stannite-type Cu2HgSiTe4 / r2SCAN / cell volume per atom: 28.0 A^3/atom
LaLuZrGa2 (space group #119), 8 GPa / AM05 / cell volume per atom: 21.9 A^3/atom
Sc4O (space group Pm-3m) / PBEsol / cell volume per atom: 18.1 A^3/atom
Cu2HgGeSe2Te2 (space group #42) / PET-MAD-S 1.6 (machine-learned potential) / cell volume per atom: 26.0 A^3/atom